| Formula | Space group | Method | Remark | Energy relative to the composition-weighted average of BaMgCu and BaMgAg in their P4/nmm forms [meV/atom] |
|---|---|---|---|---|
| Ba4Mg4Cu3Ag | I4mm | r2SCAN+SOC | doubtful: it includes the strain energy of another functional's geometry | 3.714 |
| orthorhombic Ag1 Ba2 Cu1 Mg2 | Imma | r2SCAN+SOC | doubtful: it includes the strain energy of another functional's geometry | 4.652 |